Simulation summary

Q: What does r2SCAN+rVV10 give for triclinic cesium potassium oxide CsK<sub>2</sub>O (P-1)?
A: The modulus of the oxygen nuclear quadrupole coupling e²Qq/h is 0.471 MHz and the highest pure quadrupole resonance frequency of oxygen is 0.133 MHz.

Task: estimate the r²SCAN result for orthorhombic Y<sub>2</sub>CoNi<sub>2</sub> intermetallic (Immm).
Answer: electric field gradient V<sub>zz</sub> at Ni -3.03 ×10²¹ V/m², quadrupole asymmetry parameter for nickel 0.69, modulus of the nickel nuclear quadrupole coupling e²Qq/h 11.9 MHz and highest pure quadrupole resonance frequency of nickel 6.38 MHz

Q: What does r2SCAN+rVV10 give for HgSnS (Cmcm)?
A: The C<sub>11</sub> is 49.1 GPa, the C<sub>12</sub> is 26.7 GPa, the C<sub>13</sub> is 14.1 GPa, the C<sub>22</sub> is 25.7 GPa, the C<sub>23</sub> is 17.1 GPa and the C<sub>33</sub> is 74.8 GPa.

Q: What does r²SCAN give for BaSrCuSi3 (Fmmm)?
A: The plasma energy ħω_p is 1.17 eV, the root-mean-square Fermi velocity is 2.97 ×10⁵ m/s, the product of electrical resistivity ρ and carrier mean free path λ is 116 ×10⁻¹⁶ Ω m², the minimum plasma energy ħω_p is 0.91 eV, the max. plasma freq. is 1.49 eV and the product of bulk resistivity and mean free path (ρ<sub>0λ</sub>) along the optimal axis is 76.2 ×10⁻¹⁶ Ω m².

Task: estimate the r2SCAN+U result for triclinic iron vanadium oxide FeV<sub>4</sub>O<sub>12</sub> (P1).
Answer: average QTAIM charge of Fe 2.03 e, average QTAIM charge of V 2.32 e and average QTAIM charge of O -0.94 e

Task: estimate the r²SCAN result for tetragonal Fe<sub>6</sub>CoIr intermetallic (P4/mmm).
Answer: cell volume per atom 12 Å^3/atom

Task: estimate the HSE result for rhombohedral CdInSbTe (R3m).
Answer: calculated band gap 0.8 eV

Task: estimate the r²SCAN result for monoclinic copper scandium tungsten oxide CuScW<sub>2</sub>O<sub>8</sub> (C2/c).
Answer: average QTAIM charge of Cu 0.99 e, average QTAIM charge of Sc 2.17 e, average QTAIM charge of W 3.06 e and average QTAIM charge of O -1.16 e